Calculated properties

Calculations on the point defect F_i in ordered In0.75Al0.25As in P-43m (an ordered alloy) with HSE06 yield a nearest-neighbor F-Al distance (charge state +1) of 1.79 Å and a nearest-neighbor F-Al distance (charge state -1) of 1.82 Å. Calculations on the reaction SiMe2(NMe2)2 → SiMe2(NMe2)* + NMe2* (SiMe2(NMe2)2 = bis(dimethylamino)dimethylsilane) on amorphous Ta2O5 with 4.7 OH per nm² (1.27 nm² cell) with r²SCAN+rVV10 (remark: one patch of a glass that a learned potential made; the slab has a lower form) yield a dTS(Si–O) of the bond formed in the reaction of 1.94 Å, a dTS(N–Ta) of the bond formed in the reaction of 2.22 Å, a dTS(Si–N) of the bond cleaved in the reaction of 2.05 Å and a lower bound on the imaginary frequency of the transition state of 54 cm^-1. Calculations on the reaction Ga(acac)* + 2 F* → GaF2(acac)(g) at the added Ga atom (originally bonded to 6 F) on GaF3(01-12) with one added GaF3 unit (2.01 nm² cell) with HSE06-D3(BJ)//r²SCAN+rVV10 (remark: not checked against measurements) yield an E_des(etch product) of 2.17 eV. Calculations on the gas-phase dissociative electron attachment e⁻ + tBuF → CH3CFCH3⁻ + CH3 (parent molecule: tert-butyl fluoride) with CCSD(T)//ωB97X-D3(BJ) (remark: not checked against measurements) yield a minimum energy thermochemically required for the reaction at 0 K of 3.66 eV.